C₂₂H₁₈Cl₄O₄ (space group C2/m) by r2SCAN+rVV10 => ΔHf -0.21 eV per atom
CuHgPO₄ (space group C2/m) by DFT (r2SCAN) => ΔHf -1.51 eV per atom
CoAl3 (space group P42/mnm) by DFT (r2SCAN) => ΔHf -0.33 eV per atom; vs observed: CoAl3 (phase not stated): formation enthalpy = -36.4 kcal/mol (298 K)
quaternary Heusler MnCoNiSn by DFT (r2SCAN) => ΔHf -0.22 eV per atom
Li₂CdO₂ (space group P3̄m1) by DFT (r2SCAN) => ΔHf -1.69 eV per atom
HoNi2Si2 (space group I4/mmm) by DFT (r2SCAN) => ΔHf -0.89 eV per atom
BaPd₂BiSb (space group P2₁/m) by r2SCAN+rVV10 => ΔHf -0.81 eV per atom
Zn₂SnCl₆ (space group C2/c) by r2SCAN+rVV10 => ΔHf -1.32 eV per atom
La₆SbAs₂Se₃ (space group C2/m) by r2SCAN+rVV10 => ΔHf -2.03 eV per atom
ordered Ag₂Te₀.₅Se₀.₅ (space group C2/c) by DFT (r2SCAN) => ΔHf -0.07 eV per atom
Cu2Au2Sn (space group P4/mbm) by DFT (r2SCAN) => ΔHf 0.02 eV per atom
Y10Al4Ge11 (space group C2/m) by DFT (r2SCAN) => ΔHf -0.82 eV per atom
Tl₃Mn₂CrS₆ (space group C2/m) by DFT (r2SCAN) => ΔHf -0.76 eV per atom
YNi₄Ag (space group F4̄3m) by DFT (r2SCAN) => ΔHf -0.24 eV per atom
LuF3 (space group Pm-3m) by DFT (r2SCAN) => ΔHf -4.31 eV per atom; vs observed: LuF3 (orthorhombic, Pnma): formation enthalpy = -1701 kJ/mol
Y₅Fe₂Cu (space group I4/mcm) by DFT (r2SCAN) => ΔHf 0.04 eV per atom
LiIn₂TiCl₆ (space group P1̄) by r2SCAN+U => ΔHf -1.56 eV per atom
C₂₂H₁₃F (space group P2₁) by r2SCAN+rVV10 => ΔHf -0.03 eV per atom
Mg5AgIn (space group P4/mmm) by DFT (r2SCAN) => ΔHf -0.06 eV per atom
CsCd₂Zn₂As₃ (space group P4mm) by r2SCAN+rVV10 => ΔHf -0.36 eV per atom
Rb₂(O₂)F₆ (space group P1) by DFT (r2SCAN) => ΔHf -1.23 eV per atom
Y₂Mn₂Zn₁₅ (space group R3̄m) by DFT (r2SCAN) => ΔHf -0.26 eV per atom
Hf₂TaMn₃ (space group P6₃/mmc) by DFT (r2SCAN) => ΔHf -0.13 eV per atom
ThCoGe (space group Cmcm) by DFT (r2SCAN) => ΔHf -0.57 eV per atom
Y4SnTe4 (space group C2/m) by r2SCAN+rVV10 => ΔHf -1.52 eV per atom
Y₆Ru₅Ag (space group Immm) by DFT (r2SCAN) => ΔHf -0.33 eV per atom
FeB₁₂H₁₂ (space group P1̄) by r2SCAN+rVV10 => ΔHf -0.14 eV per atom
K₁₄ZnGe₁₆ (space group Pmn2₁) by DFT (r2SCAN) => ΔHf -0.27 eV per atom
Mg₂In₂Te₅ (space group P3̄m1) by r2SCAN+rVV10 => ΔHf -0.68 eV per atom
HfV₃C₂As₂ (space group P3m1) by DFT (r2SCAN) => ΔHf -0.71 eV per atom
FrSeO2Cl (space group P21/m) by r2SCAN+rVV10 => ΔHf -1.34 eV per atom
Sn₃As₂Te₆ (space group P3̄) by r2SCAN+rVV10 => ΔHf -0.06 eV per atom